{"compound": "hexagonal Hf₅Ge₃", "space_group": "P6₃/mcm, #193", "system": "substitutional Cr impurity at the Ge site (Cr_Ge), 1 in every 12 substituted", "method": "HSE03", "density of states within about 0.4 eV of the Fermi energy [states/eV per atom]": 0.454}
{"compound": "trigonal Bi₂In₃AgAu₄", "space_group": "P3m1, #156", "method": "SG4", "density of states within about 0.4 eV of the Fermi energy [states/eV per atom]": 0.381}
{"compound": "Hf3Ti2N5", "space_group": "I4/mmm", "method": "MS-PBEl", "density of states within about 0.4 eV of the Fermi energy [states/eV per atom]": 0.384}
{"compound": "YRhAl5", "space_group": "P4/mmm", "system": "neutral Y-on-Al antisite (11-fold site), 56-atom cell", "method": "HSE06 hybrid DFT", "remark": "doubtful", "density of states within about 0.4 eV of the Fermi energy [states/eV per atom]": 0.220}